First-principles data

| compound | space group | system | method | calculated E_gap [eV] |
|---|---|---|---|---|
| ordered AgBTe₀.₅Se₁.₅ | P1 | - | DFT (LDA) | 1.3 |
| (112̄0)-oriented AgCu₆ surface | R3̄ | 10.2 Å film | hybrid DFT (HSE06) | 0.0 |
| ZrPb | Pnma | - | SCAN | 0.0 |
| (001)-oriented Zr₄TaN₄ surface | I4/m | 6.9 Å film | HISS | 0.0 |
| CaMgTe₂Mo₂O₁₂ | P4̄ | - | hybrid DFT (HSE06) | 4.2 |
| TiW₂AgAl₅ | Fmm2 | - | WC | 0.0 |
| (101)-oriented YGa₆ surface | P4/nbm | 9.2 Å film | DFT (PBEsol) | 0.0 |
| Ba4GeBr4 | P-1 | - | r2SCANh | 1.1 |